Computed values

[r²SCAN] W-doped (11-22)[1-100] symmetric tilt GB in hcp Ru, Ru substitutional site, 2.3 Å off the boundary plane, 1 solute/0.95 nm² (remark: this method missed its lab check): dopant or impurity segregation energy, bulk Ru substitutional site as zero (negative if trapped) = -0.09 eV